Calculated properties

* (010)-oriented Al2 Ga3 N1 P4 surface in Cm, No. 8, thickness t = 5.6 Å: DFT-r2SCAN electron affinity 4.7 eV
* (001)-oriented Ag2 F8 Sb1 surface in C2/m, No. 12, thickness t = 8.8 Å: DFT-r2SCAN surface energy 0.2 J/m²